Q: What does HSE06 + SOC give for GaAs0.1875Sb0.8125/GaAs0.75Sb0.25 (substrate: InP(001))?
A: The electron barrier from the first layer into the second is -0.397 eV, the hole barrier from the first layer into the second is 0.367 eV, the theoretical first layer's gap is 0.630 eV and the theoretical second layer's gap is 0.600 eV.

Task: estimate the a dielectric-dependent hybrid + SOC result for SrZr0.25Ti0.75O3/Sr0.5Ca0.5Hf0.25Ti0.75O3 (substrate: CaZrO3(001)) (remark: this method failed a lab check: barrier for electrons).
Answer: electron barrier from the first layer into the second 0.120 eV